{"compound": "gaseous Se(OH)(OEt)", "system": "name: ethoxo(hydroxo)selenium", "method": "binary-encounter-Bethe (BEB) theory on G0W0 levels//ωB97X-D3(BJ)", "remark": "this method missed its lab check", "total electron-impact ionization cross section at the peak [Å²]": 13.6}
{"compound": "gaseous VCl3(NCO)", "system": "name: trichloro(isocyanato)vanadium", "method": "binary-encounter-Bethe (BEB) theory on G0W0 levels//ωB97X-D3(BJ)", "remark": "not checked against measurements", "total electron-impact ionization cross section at the peak [Å²]": 17.6, "electron energy at the peak of the ionisation cross section [eV]": 78}
{"compound": "gaseous SiCpF", "system": "name: (cyclopentadienyl)fluorosilicon", "method": "binary-encounter-Bethe (BEB) theory on G0W0 levels//ωB97X-D3(BJ)", "remark": "this method missed its lab check", "total electron-impact ionization cross section at the peak [Å²]": 16.0}
{"compound": "gaseous SiMe2(tBu)", "system": "name: (tert-butyl)dimethylsilicon", "method": "binary-encounter-Bethe (BEB) theory on G0W0 levels//ωB97X-D3(BJ)", "remark": "this method missed its lab check", "total electron-impact ionization cross section at the peak [Å²]": 22.4}